First-principles data

1. Tl4BrCl3 in Pm-3m, No. 221: PW91 E_mix (ref. TlBr and TlCl, both Fm-3m) 6.380 meV atom⁻¹